Calculated properties

| compound | symmetry | method | DOS near EF (about ±0.4 eV) [states/eV per atom] |
|---|---|---|---|
| Ni5AgCu4In2 | Cm | HSE06 | 0.336 |